Simulation summary

- Ba$_2$Au$_3$Zn$_6$ (P$\bar{6}$2m, #189): r2SCAN unscreened Drude plasma frequency ħω_p 4.24 eV, lowest unscreened intraband plasma energy over electric-field directions 3.79 eV, first (lowest) plasmon energy 9.50 eV, plasmonic quality factor −ε$_1$/ε$_2$ at 633 nm 0.73, total solar absorptance of an opaque surface 29 %, luminous transmittance of a 10 nm thick film 27 %
- Ir2Ga (P2/m): r2SCAN unscreened Drude plasma frequency ħω_p 5.86 eV, lowest unscreened intraband plasma energy over electric-field directions 4.78 eV, plasmonic quality factor −ε$_1$/ε$_2$ at 633 nm 0.12, total solar absorptance of an opaque surface 37 %, luminous transmittance of a 10 nm thick film 18 %, spectral extent of optical hyperbolicity 0.00 eV
- Ag6Au5Sb (C2/m): r2SCAN unscreened Drude plasma frequency ħω_p 6.01 eV, lowest unscreened intraband plasma energy over electric-field directions 5.96 eV, plasmonic quality factor −ε$_1$/ε$_2$ at 633 nm 1.5, total solar absorptance of an opaque surface 23 %, luminous transmittance of a 10 nm thick film 34 %, spectral extent of optical hyperbolicity 0.00 eV
- Sc$_2$IrGa$_2$ (P4/mbm, #127): r2SCAN unscreened Drude plasma frequency ħω_p 3.82 eV, lowest unscreened intraband plasma energy over electric-field directions 2.22 eV, first (lowest) plasmon energy 15.83 eV, total solar absorptance of an opaque surface 46 %, luminous transmittance of a 10 nm thick film 23 %, spectral extent of optical hyperbolicity 0.00 eV
- CaLa$_2$YAs$_4$ (P2/m, #10): r2SCAN+rVV10 unscreened Drude plasma frequency ħω_p 2.62 eV, lowest unscreened intraband plasma energy over electric-field directions 2.49 eV, first (lowest) plasmon energy 10.49 eV, total solar absorptance of an opaque surface 65 %, luminous transmittance of a 10 nm thick film 55 %, spectral extent of optical hyperbolicity 0.00 eV
- MgRhSi$_3$ (Imm2, #44): r2SCAN unscreened Drude plasma frequency ħω_p 4.26 eV, lowest unscreened intraband plasma energy over electric-field directions 3.90 eV, first (lowest) plasmon energy 18.40 eV, total solar absorptance of an opaque surface 41 %, luminous transmittance of a 10 nm thick film 19 %, spectral extent of optical hyperbolicity 0.00 eV
- BaTeSe$_2$ (C222, #21): r2SCAN+rVV10 unscreened Drude plasma frequency ħω_p 3.52 eV, lowest unscreened intraband plasma energy over electric-field directions 0.30 eV, first (lowest) plasmon energy 11.03 eV, plasmonic quality factor −ε$_1$/ε$_2$ at 633 nm 0.03, total solar absorptance of an opaque surface 63 %, luminous transmittance of a 10 nm thick film 57 %
- CaLa2ScBi4 (P2/m): r2SCAN+rVV10 unscreened Drude plasma frequency ħω_p 2.60 eV, lowest unscreened intraband plasma energy over electric-field directions 2.32 eV, first (lowest) plasmon energy 13.50 eV, total solar absorptance of an opaque surface 59 %, luminous transmittance of a 10 nm thick film 43 %, spectral extent of optical hyperbolicity 0.00 eV